CrHg5O6 (C2/c), Ag substituting for Hg (site 1 of 3), 1 in 10 / HSE (remark: doubtful: it includes the strain energy of another functional's geometry) / substitution energy: 0.83 eV
MgYAu₂ (P6₃/mmc, #194), Li_Mg, 1 in 8 / MACE-MPA-0 (machine-learned potential) / substitution energy: 0.15 eV
fluorite-type cobalt disilicide (Fm3̄m, #225), Pd_Si, 1 in 32 / r²SCAN (remark: doubtful) / substitution energy: 1.46 eV
LaAuBi (P6₃/mmc, #194), Ag_Au, 1 in 12 / PET-OMAD-S+D3(BJ) (machine-learned potential) / substitution energy: 0.42 eV
Sn₄Ge₂S₃Te₃ (Pm, #6), Sb_Te (next to 6 Sn), 1 in 6 / GGA-PBEsol / substitution energy: 0.61 eV
1T-platinum ditelluride, Pb_Pt, 1 in 9 / SevenNet-0 (machine-learned potential) / substitution energy: 0.85 eV
Sn₅Ge₈C (Cm, #8), Pb_Sn (site 5 of 5), 1 in 15 / r2SCAN+rVV10 / substitution energy: 0.61 eV
half-Heusler LiAlSi, Sb_Si, 1 in 16 / WC (remark: doubtful: it includes the strain energy of another functional's geometry) / substitution energy: 0.29 eV
Ga₆P₃As₂Sb (Cm, #8), S_As (site 2 of 2), 1 in 6 / PET-MAD-S 1.6 (machine-learned potential) / substitution energy: -0.19 eV
Mg₂Sc₂Ir₄B (I4/mmm, #139), Cd_Mg, 1 in 8 / r2SCAN+D3(BJ) / substitution energy: 0.93 eV
ZrSiP₂ (P1, #1), As_P (next to 1 Si), 1 in 14 / HSE / substitution energy: 0.39 eV
Ti₂Ag (I4/mmm, #139), Ta_Ag, 1 in 9 / HSE / substitution energy: 1.15 eV